Calculated properties

According to rev-vdW-DF2, solid Ga(C8H20N3)Cl2 (C8H20N3 has SMILES CN(C)CC[N-]CCN(C)C) (crystalline molecular solid, P21/c, 4 formula units per primitive unit cell, crystallographic disorder removed in the model) (remark: this method missed its lab check on differences between like compounds; this functional's sublimation energies depend on the pseudopotentials) has a sublimation energy excluding zero-point and thermal contributions of 104.8 kJ/mol, a sublimation enthalpy at 298 K from the static energy with a −2RT correction of 99.9 kJ/mol, an E_coh (relative to isolated molecules at the in-crystal geometry) of 108.9 kJ/mol and a conformational energy change from the in-crystal to the relaxed gas-phase geometry of -4.1 kJ/mol.
At the RPBE//rev-vdW-DF2 level, the reaction NH2* → NH* + H* on Ni(111) shows an activation barrier relative to the adsorbed reactant of 0.87 eV.
According to r²SCAN on HSE06 geometries, the V_Sn-V_O associate in cassiterite (SnO2) (charge -1, spin 1/2, about C1 symmetry, nucleus: Sn with 6 O at 1.97 to 2.10 Å, 5.04 Å from the atom with the most spin) (remark: the isotropic part lacks core polarization) has an isotropic ¹¹⁹Sn hyperfine coupling constant A_iso of 27.4 MHz and an A_dip(¹¹⁹Sn) (A∥ = A_iso + 2A_dip) of -1.11 MHz.
According to transition-state theory on ωB97M-V//r²SCAN+rVV10, the reaction O-H* + MoO2Cl2 → O-MoO2Cl* + HCl at a full inhibitor layer of acetic acid (bound by AcOH + OH* → C2H3O2* + H2O; 3.4 per nm²) on amorphous SiO2 film surface with an areal OH density of 4.1/nm² (in-plane cell area 1.45 nm², pressure of the gas 10 Pa) (remark: not checked against measurements; one patch of a glass that a learned potential made; the slab has a lower form; with estimated vibrations) has a base-10 logarithm of the per-site net rate in s⁻¹ at 250 °C, assuming no competing reactions of -6.4, a base-10 logarithm of the per-site net rate in s⁻¹ at 400 °C, assuming no competing reactions of -5.1 and a base-10 logarithm of the per-site net rate in s⁻¹ at 550 °C, assuming no competing reactions of -4.3.
According to HSE06 ΔSCF, an O atom (bonded to 3 Al at 1.84 to 1.90 Å; 3.0 Å from the defect's centre; 5.3 Å into the amorphous Al2O3 from the interface at the Ga face (0001) of Al0.25Ga0.75N) at an O vacancy (charge 0; 4.8 Å into the amorphous Al2O3 from the interface at the Ga face (0001) of Al0.25Ga0.75N) in a stack of Al2O3 layer on the (0001) surface of Al0.25Ga0.75N (remark: atoms' shifts narrowly missed their lab check; one small model of the interface; the glass has partly ordered; atoms move off their sites) has a defect-induced shift in the O 1s binding energy of the same atom of -0.35 eV.
According to PBE0-D3(BJ), gaseous SeEtCl has a d(Se-C), centre to ligand of 1.944 angstrom, a d(Se-Cl), centre to ligand of 2.165 angstrom, an IAO partial charge of the central Se atom of 0.25 e and an atoms-in-molecules (AIM) charge of the central Se atom of 0.38 e.
At the PBE0-D3(BJ) on r²SCAN+rVV10 geometries level, the reaction Si-C + HCl → Si-Cl + H-C of one molecule with one Si-C bond in organosilicate glass (SiCOH) with 25% of its bridges as Si-CH2-Si (Si32C16O48H32 model) (site selected as typical, Si–C distance 1.86 Å, first shell of 2 O and 2 C for the attacked Si, 2 H and 2 Si for the leaving C, Si–C–neighbor angles 107°, 110°, 115°) (remark: barely checked against measurements; the glass is a bond-switching model; probably about 0.2 eV too low, to judge by coupled cluster on molecules) shows a transition-state energy relative to the gas-phase molecule and pristine glass of 1.86 eV and a reaction barrier measured from the molecule's most stable state beside the bond of 1.80 eV.
At the PBE0-D3(BJ)/SMD//B3LYP-D4 with no outer waters and a literature proton hydration energy level, the ionization of [Hf(OH)4(H2O)2] in water to its conjugate base [Hf(OH)5(H2O)]⁻ and H⁺ (remark: the same calculation in ωB97M-V/SMD missed its lab check; the method's mean absolute error on like measurements is 4.1 log units) shows an ionisation constant pKa at 25 °C of 10.7.
According to optB88-vdW//rev-vdW-DF2, the reaction BBB* → B2* + B* on Ni-terminated δ-Ni2Si(100) (axes b < a < c) (remark: the same calculation in rev-vdW-DF2 missed its lab check; the saddle has no imaginary mode on a rigid slab; the surface itself rearranges) has an activation barrier relative to the adsorbed reactant of 0.79 eV.
According to ωB97M(2) with measured sublimation enthalpies and rev-vdW-DF2's formation energy of the solid, TiAl(s) formation via TiCl4(g) + 7/6 Al(CH3)3(g) → TiAl(s) + 1/6 AlCl3(g) + 7/2 CH3Cl(g) (remark: the same calculation in ωB97M-V missed its lab check) has a ΔH(298 K) of reaction of 3.90 eV.
According to HSE06 + Boltzmann transport with a constant relaxation time, tetragonal Pt2CuAl in P4/mmm (after r2SCAN structural relaxation) (remark: the same calculation in r2SCAN missed its lab check on Hall coefficients for a constant mean free path) has a low-field ordinary Hall constant at 295 K for a field applied along the a direction (positive if hole-like) of 2.23 ×10⁻¹⁰ m³/C, a low-field ordinary RH (295 K, H ∥ c) of 8.36 ×10⁻¹⁰ m³/C and an orientation-averaged normal Hall coefficient at 295 K (low field, negative for n-type conduction) of 4.28 ×10⁻¹⁰ m³/C.
At the r2SCAN meta-GGA level, an isolated 0.76 nm thick (100) slab of cubic Rh in Fm-3m (4 atomic layers thick, top surface covered by an ordered chlorine overlayer at 6.9 atoms nm⁻²) (remark: this method missed its lab check on elements' work functions) shows a (Φ_top + Φ_bottom)/2 of 5.40 eV.